First-principles data

Q: What does HSE give for La$_2$O$_{10}$Te$_2$W (C2/c, no. 15)?
A: The theoretical least direct gap is 4.87 eV, the theoretical band gap with spin-orbit coupling is 4.79 eV and the theoretical least direct gap with spin-orbit coupling is 4.83 eV.

Task: estimate the HSE result for Cl$_3$INV (P$\bar{1}$, no. 2).
Answer: theoretical least direct gap 2.42 eV and theoretical band gap with spin-orbit coupling 2.29 eV

Task: estimate the HSE result for YTa3O9 (P21/m).
Answer: theoretical least direct gap 5.09 eV, theoretical band gap with spin-orbit coupling 4.89 eV and theoretical least direct gap with spin-orbit coupling 5.04 eV

Q: What does HSE give for Se$_3$TaTl (Pnma, no. 62)?
A: The theoretical least direct gap is 0.65 eV, the theoretical band gap with spin-orbit coupling is 0.63 eV and the theoretical least direct gap with spin-orbit coupling is 0.65 eV.

Task: estimate the r2SCAN+rVV10 result for Cs3La2NpTe6 (C2/m).
Answer: theoretical least direct gap 1.36 eV

Q: What does r2SCAN+rVV10 give for Sr$_6$Te$_5$ (C2/m, no. 12)?
A: The theoretical least direct gap is 0.42 eV and the theoretical band gap with spin-orbit coupling is 0.36 eV.

Q: What does HSE give for C$_{32}$H$_{36}$Al$_2$Cl$_2$CrN$_2$S$_2$ (P$\bar{1}$, no. 2)?
A: The theoretical least direct gap is 3.79 eV.

Task: estimate the r²SCAN result for Ag$_2$C$_2$O$_6$Zn (C2/m, no. 12).
Answer: theoretical least direct gap 2.27 eV